Crystal	System	Method	Minimum interatomic distance between Hf of the adsorbed molecule and Co of the substrate surface [Å]	Minimum interatomic distance between N of the adsorbed molecule and Co of the substrate surface [Å]	Maximum fractional increase in the molecule's Hf-N bond length upon adsorption [%]	q_Bader of the adsorbed molecule [e]
bare Co(0001)	tetrakis(ethylmethylamido)hafnium adsorbed, 1.47 nm² cell	r²SCAN+rVV10	2.62	2.08	9	0.00